First-principles data

| compound | space group | functional | remark | result |
|---|---|---|---|---|
| orthorhombic SbOF<sub>3</sub> | P2<sub>1</sub>2<sub>1</sub>2<sub>1</sub> | r2SCAN | - | electron DOS effective mass 0.54 mₑ; effective density of states in the conduction band at 300 K 1e+19 cm⁻³; E<sub>CB2</sub> − E<sub>CB1</sub> 1.89 eV; hole effective mass 12 mₑ; density of states effective mass of holes 16 mₑ; VB effective density of states at 300 K 1.7e+21 cm⁻³ |
| triclinic Tl<sub>4</sub>Mo<sub>5</sub>O<sub>17</sub> | P-1 | r2SCAN | - | average atomic basin volume of thallium from Bader analysis 29.3 Å³; average atomic basin volume of molybdenum from Bader analysis 9.6 Å³; average atomic basin volume of oxygen from Bader analysis 15.4 Å³ |
| tetragonal ZnGa<sub>3</sub>Sb<sub>4</sub> | I-42m | r²SCAN+rVV10 | - | reflectance (λ = 450 nm) 36 %; reflectance (λ = 550 nm) 35 %; reflectance (λ = 633 nm) 34 %; reflectance (λ = 650 nm) 32 % |
| AmSn3I8 | P3m1 | r²SCAN+rVV10 | - | atomic volume 41.1 Å^3/atom |
| rhombohedral Li<sub>8</sub>NpTe<sub>6</sub> | R-3 | r²SCAN+rVV10 | - | average Li Bader charge 0.88 e; average Np Bader charge 1.74 e; average Te Bader charge -1.47 e |
| triclinic C<sub>6</sub>N<sub>3</sub>S<sub>2</sub>F<sub>8</sub> | P-1 | HSE06 | - | calculated lowest direct bandgap 1.31 eV; calculated E<sub>g</sub>^SOC 1.31 eV |
| tetragonal LiCe<sub>2</sub>CuO<sub>2</sub>Te<sub>2</sub> | P-4m2 | r2SCAN | - | number of 2p electrons per oxygen atom in filled states 4.7; normalized first moment of the occupied O 2p projected density of states about the VBM -4.65 eV; number of 5s electrons per tellurium atom in filled states 1.7; normalized first moment of the occupied Te 5s projected density of states about the VBM -11.83 eV; number of 5p electrons per tellurium atom in filled states 4.9; normalized first moment of the occupied Te 5p projected density of states about the VBM -3.35 eV |
| tetragonal Sr<sub>6</sub>AuZn | I4/mmm | r2SCAN | - | stiffness coefficient c<sub>11</sub> 31.4 GPa; stiffness coefficient c<sub>12</sub> 17.0 GPa; stiffness coefficient c<sub>13</sub> 10.7 GPa; stiffness coefficient c<sub>33</sub> 33.6 GPa; stiffness coefficient c<sub>44</sub> 11.2 GPa; stiffness coefficient c<sub>66</sub> 18.4 GPa |
| triclinic C<sub>10</sub>H<sub>10</sub>CuN<sub>6</sub>O<sub>6</sub> | P-1 | r²SCAN+rVV10 | - | width of the fully spin-polarized energy window below the VBM 0.22 eV; opposite-spin conduction band edge above the CBM 0.40 eV |
| LaAgGa2Al4 | P4/mmm | r2SCAN | metallic, and in good metals electrons carry most of the heat | electronic part of the thermal conductivity at 300 K derived from the electrical resistivity via the W–F law 26 W m⁻¹ K⁻¹; B/G 1.86; v<sub>l</sub> 5.20 km/s; transverse elastic wave velocity v<sub>t</sub> 2.91 km/s; mean sound speed 3.24 km/s; Debye temperature 358 K; theoretical minimum κ<sub>L</sub> 0.84 W m⁻¹ K⁻¹ |
| Cs3RuF6 | C2/m | r2SCAN | - | total magnetic moment per atom 0.10 Bohr magnetons per atom |
| tetragonal LaNiRuSi<sub>2</sub> | I-4m2 | r2SCAN | - | average interband ε₂ between 800 and 2500 nm 26 |
| monoclinic Ca<sub>4</sub>SiBr<sub>4</sub> | C2/m | r²SCAN+rVV10 | - | average Ca Bader charge 1.45 e; average Si Bader charge -2.40 e; average Br Bader charge -0.85 e |
| Cs2MgPo2 | Ibam | r²SCAN+rVV10 | - | hole effective mass along the c axis 0.95 mₑ; effective hole mass parallel to b 1.2 mₑ; hole effective mass along the a axis 2.6 mₑ |
| tetragonal SrCaTe<sub>4</sub> | P4/nbm | r²SCAN+rVV10 shifted to the HSE06 gap | - | n<sub>o</sub>(589 nm) 4.43; refractive index n<sub>c</sub> at 589 nm 2.83 |
| Tl4PdP2S8 | P-1 | r²SCAN+rVV10 | - | heat of formation -0.49 eV per atom |
| CuGaCr4Se8 | F-43m | r2SCAN | - | occupied Cr 3d band center relative to the Fermi level -2.30 eV; number of 4p electrons per selenium atom in filled states 4.6; occupied Se 4p band center relative to the Fermi level -3.18 eV |
| Dy4Rh7Ge6 | Im-3m | r2SCAN | - | ε′(633 nm) 6.3; imaginary part of the relative permittivity at 633 nm 29 |
| orthorhombic RaGa<sub>2</sub>Se<sub>4</sub> | Cccm | r²SCAN+rVV10 | - | E_above_hull 0.0 meV/atom; crystal binding energy relative to isolated atoms 3.89 eV per atom; ρ 5.39 g cm⁻³; ΔE<sub>f</sub> with SOC -1.243 eV per atom |
| ThFe5 | P6/mmm | r2SCAN | - | μ<sub>0M</sub> 1.47 T; spin polarization at E<sub>F</sub> -59 % |
| monoclinic C<sub>12</sub>H<sub>7</sub>N<sub>3</sub>OS | Cc | r²SCAN+rVV10 | - | stiffness coefficient c<sub>46</sub> -0.3 GPa |
| hexagonal La<sub>2</sub>Pt<sub>12</sub>Ga<sub>7</sub> | P-6 | r2SCAN | - | average La Bader charge 1.73 e; average Pt Bader charge -0.73 e; average Ga Bader charge 0.76 e |
| rhombohedral V<sub>3</sub>Br<sub>8</sub> | R-3m | r²SCAN+U+rVV10 | - | calculated band gap 0.00 eV |
| monoclinic Hg<sub>2</sub>SnS<sub>2</sub>Br<sub>2</sub> | P2<sub>1</sub>/c | r²SCAN+rVV10 | - | heat of formation -0.50 eV per atom |